DFT results

Q: What does PBEsol give for tetragonal ordered SnS0.5Se0.5 [P4/mmm, tetragonal]?
A: The formation energy from the elements is -0.48 eV atom⁻¹.

Task: estimate the r2SCAN result for trigonal Ag3Au3InSn [P3m1, trigonal] (superlattice, 2/2 stacking).
Answer: formation energy from the elements -0.06 eV atom⁻¹

Q: What does RPBE give for YNbO4 [P2/c] (remark: doubtful: it includes the strain energy of another functional's geometry)?
A: The formation energy from the elements is -3.06 eV atom⁻¹.

Task: estimate the MACE-MPA-0 (machine-learned potential) result for Pb2ZrRuO6 [R3m].
Answer: formation energy from the elements -1.85 eV atom⁻¹

Q: What does PET-MAD-S 1.6 (machine-learned potential) give for trigonal ordered Ta0.5Nb0.5N [P321, trigonal]?
A: The formation energy from the elements is -1.30 eV atom⁻¹.

Q: What does PBEsol give for tetragonal LiAg3 [I4/mmm, tetragonal]?
A: The formation energy from the elements is -0.14 eV atom⁻¹.

Task: estimate the MACE-MPA-0 (machine-learned potential) result for FeCoPt2Pd2Ni2 [Pmmm] (1 + 1 superlattice).
Answer: formation energy from the elements -0.08 eV atom⁻¹

Task: estimate the PBE result for tetragonal TiSiGe2 [P-4m2, tetragonal] (superlattice, 2/2 stacking).
Answer: formation energy from the elements 0.28 eV atom⁻¹

Q: What does SevenNet-l3i5 (machine-learned potential) give for Hf3Zr3O2 [P312] (2 + 2 superlattice)?
A: The formation energy from the elements is -1.37 eV atom⁻¹.

Q: What does PET-OMat-S (machine-learned potential) give for L12 Ni3Fe?
A: The formation energy from the elements is -0.09 eV atom⁻¹.

Q: What does r2SCAN+D3(BJ) give for tetragonal Al4SbAsBi2 [P-4m2, tetragonal] (superlattice, 3/3 stacking) (remark: doubtful: it includes the strain energy of another functional's geometry)?
A: The formation energy from the elements is -0.15 eV atom⁻¹.

Task: estimate the LDA result for MgCdSi2As2P2 [C2] (1 + 1 superlattice) (remark: doubtful: it includes the strain energy of another functional's geometry).
Answer: formation energy from the elements -0.25 eV atom⁻¹

Task: estimate the PBE result for orthorhombic Cd2MgZnSeTe3 [Pmm2, orthorhombic] (superlattice, 2/2 stacking).
Answer: formation energy from the elements -0.61 eV atom⁻¹

Q: What does SevenNet-l3i5 (machine-learned potential) give for tetragonal Fe2Ni2Co [P4/n, tetragonal] (superlattice, 2/2 stacking)?
A: The formation energy from the elements is -0.03 eV atom⁻¹.

Q: What does r2SCAN+D3(BJ) give for rhombohedral Sr2N [R-3m, rhombohedral] (remark: doubtful: it includes the strain energy of another functional's geometry)?
A: The formation energy from the elements is -0.75 eV atom⁻¹.

Q: What does MACE-MPA-0 (machine-learned potential) give for HfZrCN [P3m1] (1 + 1 superlattice)?
A: The formation energy from the elements is -1.29 eV atom⁻¹.

Task: estimate the PBE+D3(BJ) result for MoWSe2Te2 [P3m1] (2 + 2 superlattice).
Answer: formation energy from the elements -0.37 eV atom⁻¹

Task: estimate the RPBE result for rhombohedral Na2TaNbO6 [R3, rhombohedral] (remark: doubtful: it includes the strain energy of another functional's geometry).
Answer: formation energy from the elements -2.44 eV atom⁻¹

Task: estimate the PBEsol result for KLaSn2O6 [P4/mmm].
Answer: formation energy from the elements -2.24 eV atom⁻¹

Task: estimate the MACE-MPA-0 (machine-learned potential) result for orthorhombic Ba3SrBiSb [Pmmm, orthorhombic] (superlattice, 2/2 stacking).
Answer: formation energy from the elements -0.82 eV atom⁻¹

Q: What does revTPSS give for orthorhombic TiVSiGe [Pmmn, orthorhombic] (superlattice, 1/1 stacking) (remark: doubtful: it includes the strain energy of another functional's geometry)?
A: The formation energy from the elements is -0.49 eV atom⁻¹.

Q: What does MACE-MPA-0 (machine-learned potential) give for ScInGa2O6 [P-6m2] (2 + 2 superlattice)?
A: The formation energy from the elements is -2.36 eV atom⁻¹.

Task: estimate the LDA result for trigonal Lu2Au2SnGe [P3m1, trigonal] (superlattice, 1/1 stacking).
Answer: formation energy from the elements -0.82 eV atom⁻¹

Task: estimate the PET-OMAD-S (machine-learned potential) result for Au2CuPdIn3Sn [Pmm2] (1 + 1 superlattice).
Answer: formation energy from the elements -0.22 eV atom⁻¹

Task: estimate the PBE result for a sheet of WSSe (remark: doubtful: it includes the strain energy of another functional's geometry).
Answer: formation energy from the elements -0.70 eV atom⁻¹

Q: What does rSCAN give for orthorhombic HfZr3C2N2 [Cmmm, orthorhombic] (superlattice, 1/1 stacking) (remark: doubtful: it includes the strain energy of another functional's geometry)?
A: The formation energy from the elements is -1.60 eV atom⁻¹.

Task: estimate the PET-OMat-S (machine-learned potential) result for AlInGa2Sb4 [Pm] (3 + 3 superlattice).
Answer: formation energy from the elements -0.12 eV atom⁻¹

Task: estimate the r2SCAN+rVV10 result for trigonal GeSe2 [P-3m1, trigonal] (remark: doubtful: it includes the strain energy of another functional's geometry).
Answer: formation energy from the elements -0.16 eV atom⁻¹
Experimentally, GeSe2 (phase not stated) has a formation enthalpy of -93.2 kJ/mol (298.15 K).

Q: What does r2SCAN give for rhombohedral Ca2N [R-3m, rhombohedral]?
A: The formation energy from the elements is -0.91 eV atom⁻¹.

Q: What does PET-OMat-S+D3(BJ) (machine-learned potential) give for trigonal HgZnSeTe [P3m1, trigonal]?
A: The formation energy from the elements is -0.26 eV atom⁻¹.

Q: What does PBEsol give for rhombohedral In2B2N2SbAs [R3m, rhombohedral] (superlattice, 2/2 stacking)?
A: The formation energy from the elements is 0.00 eV atom⁻¹.

Task: estimate the LDA result for trigonal PdTeSe [P3m1, trigonal] (remark: doubtful: it includes the strain energy of another functional's geometry).
Answer: formation energy from the elements -0.37 eV atom⁻¹